Calculated properties

compound  symmetry  theory  formation energy [eV/atom]
ZnGa₄As₄S  R3m, rhombohedral  DFT (PBEsol)  -0.4